hydroxylated monoclinic HfO<sub>2</sub>(-111) surface with 2.3 terminal and 2.3 bridging OH groups per nm², reaction Hf(NMe2)4 → HfC6H18N3* + C2H6N(H)* (in which the surface's O-H bond parts, with what it took from the surface in brackets; Hf(NMe2)4 = tetrakis(dimethylamido)hafnium), 1.31 nm² periodic slab, gas held at 10 Pa | transition-state theory on rev-vdW-DF2//r2SCAN+rVV10 (remark: this method missed its lab check on sticking probabilities; with estimated vibrations) | lg(r<sub>net</sub> / s⁻¹) per site, competing pathways excluded, T = 150 °C: 1.6 | lg(r<sub>net</sub> / s⁻¹) per site, competing pathways excluded, T = 250 °C: 3.4 | lg(r<sub>net</sub> / s⁻¹) per site, competing pathways excluded, T = 350 °C: 1.9 | lg(r<sub>net</sub> / s⁻¹) per site, competing pathways excluded, T = 450 °C: 0.5